Calculated properties

MACE-MPA-0 (machine-learned potential) predicts that LaSi2Ge2 [#164] has an E_f of -0.23 eV per atom.

PBEsol gives CaK2F4 [#139] an E_f of -3.23 eV per atom.

PET-OMAD-S (machine-learned potential) gives InCsSe2 [#140] an E_f of -0.90 eV per atom.

revPBE gives Ta2VMoC2 [P3m1] an E_f of -0.48 eV per atom.

SevenNet-0 (machine-learned potential) gives W2TaTi [#99] an E_f of -0.19 eV per atom.

PET-MAD-S 1.6 (machine-learned potential) gives GaTlSe2 [#140] an E_f of -0.69 eV per atom.

SevenNet-0 (machine-learned potential) gives ZnNa2 [#140] an E_f of 0.02 eV per atom.

LDA gives Zr4CN3 [#221] an E_f of -1.91 eV per atom.